At the transition-state theory with Eckart tunneling on r²SCAN-D4//ωB97X-D3(BJ) level, the gas-phase ligand exchange GeH2Cl2 + BH3 → GeH3Cl + BH2Cl (remark: not checked against measurements) shows a decadic logarithm of the reaction rate constant in cm³ per molecule per second at 100 °C in the high-pressure limit of -16.2, a decadic logarithm of the reaction rate constant in cm³ per molecule per second at 200 °C in the high-pressure limit of -15.6, a decadic logarithm of the reaction rate constant in cm³ per molecule per second at 300 °C in the high-pressure limit of -15.1 and a decadic logarithm of the reaction rate constant in cm³ per molecule per second at 400 °C in the high-pressure limit of -14.8.

At the r2SCAN level, F at a vacancy trap on the N sublattice of Nb4N3 (space group I4/mmm) (the lowest of the inequivalent N sites, F next to 6 Nb) shows a Bader charge on F of -0.90 e and a F Bader volume of 9.3 Å^3.

At the ωB97M-V/SMD//B3LYP-D4 level, aqueous H2O2 + NH3 oxidation of the Si–H bond of SiF3-H (3 further explicit waters, etchant at 1 mol/L, its parts already together, multistep oxidation) (remark: this method missed its lab check; no saddle was found, so a constrained structure stands in for it) shows a G_rel of the Si–O bond-forming, H-transfer transition state TS1 (25 °C, zero at separated reactants) of 32.4 kJ mol⁻¹.

At the transition-state theory on HSE06-D3(BJ)//r²SCAN+rVV10 with a ωB97M-V cluster correction level, the reaction Si-H* + AlMeCl2 → Si-AlCl2* + CH4 (ligand exchange on a hydrogen-ended surface) on Si(100)-(2×1), with one H on each dimer atom (1.18 nm² cell) (remark: not checked against measurements) shows a base-10 log of the elementary-step rate constant, in s⁻¹, from the adsorbed initial state at 300 °C of -2.0 and a base-10 log of the elementary-step rate constant, in s⁻¹, from the adsorbed initial state at 400 °C of 0.1.

According to r²SCAN + T-matrix and Boltzmann transport, Sn on Te's site in ZnTe (space group F-43m) (charge -2, no free-carrier scattering, 1e20 defects/cm³) (remark: this method missed its lab check on dopants that give free carriers; the change in the bonds probably reaches beyond the atoms calculated) has a lattice thermal conductivity at 300 K with defect scattering from the mass difference only of 18.1 W/m·K.

According to HSE06 (relaxed in HSE06), interstitial hydrogen in amorphous tin zinc oxide (Sn:Zn = 1:1) (155-atom sample no. 2, Fermi level at the conduction band minimum, against ½H2) (remark: a learned potential made the glass; not checked against measurements) has a minimum formation energy among the sites for charge +1 of -1.24 eV.

According to RPBE on r²SCAN geometries, Y substituted at the Ta position in non-crystalline TaB2 (mean over sites) (remark: not checked against measurements; a learned potential made the glass) has a substitutional energy with respect to bulk yttrium and bulk tantalum of 0.45 eV.

According to r2SCAN, c-SrTiO3:Nb (Pm-3m) with Nb_Ti on 12.5% of Ti sites, 2.1×10²¹ cm⁻³ (periodic array of neutral dopants, at the undoped r2SCAN lattice, no spin-orbit coupling) (remark: not checked against measurements) has a calculated E_C − E_V of the undoped host of 2.279 eV.